Simulation summary

one adsorbed Al atom on a (111)-oriented Ir substrate compressed by 1.5% along both in-plane directions
functional: r2SCAN+rVV10
nearest Ir neighbor distance in the transition-state geometry of the most favorable hop: 2.39 Å
zTS − z_top(clean) for the lowest-barrier hop: 1.98 Å
Bader charge at the saddle point for the most favorable hop: 1.33 e
magnitude of the adatom's Hirshfeld spin moment at the transition state of the lowest-barrier hop: 0.32 Bohr magnetons